Computed values

Calculations on the band of the bend of CH bonded to two C and Ru (mixed with the C-C stretch of CH bonded to two C and Ru; umbrella of CH3 bonded to C; the highest in wavenumber of 5 such; 2 modes per cell) at the reacting site after the step O-H* + Ru(EtCp)2 → O-Ru(EtCp)* + EtCpH on hydroxylated α-Al2O3(0001) with a bridging OH density of 15.3 nm⁻² (cell area 1.4 nm²) with r2SCAN+rVV10 (remark: the product may have lower forms) yield a contrib. of named motion to band of 37 %. With a mean-field microkinetic model on RPBE//rev-vdW-DF2 (worse than guessing on published processes), we obtain for thermal ALD of MoSi2 on Mo/Si-terminated tetragonal MoSi2(110) from MoH2Cp2, then SiH3CH3 (doses: 10 Pa for 2 s then 100 Pa for 10 s, with 5 s purges) (remark: this model missed its lab check; the precursor already loosens a ligand as it lands; the model has no sink for the precursor's carbon, so any that stays limits growth; no growth of MoSi2, with solid C favoured; that may be false, as this functional puts deposition too far uphill) a net number of Mo atoms deposited per unit area per cycle at 100 °C of 0.00 atoms/nm², a net number of Si atoms deposited per unit area per cycle at 100 °C of 0.00 atoms/nm², a net number of Mo atoms deposited per unit area per cycle at 200 °C of 0.00 atoms/nm², a net number of Si atoms deposited per unit area per cycle at 200 °C of 0.00 atoms/nm², a net number of Mo atoms deposited per unit area per cycle at 300 °C of 0.00 atoms/nm² and a net number of Si atoms deposited per unit area per cycle at 300 °C of 0.00 atoms/nm².